Within DFT (r2SCAN), Pd$_2$CoNi$_3$Sn$_8$ (space group P1, #1) is found to have an average distance from Co to its 10 nearest neighbors of 2.679 Å.